{"compound": "hexagonal ordered BaAgAs0.5Sb0.5", "space_group": "P-6m2", "method": "HSE06 hybrid DFT", "calculated maximum gap around the Fermi energy [eV]": 0.397, "calculated ε(lowest unoccupied) − ε(highest occupied) [eV]": 0.397}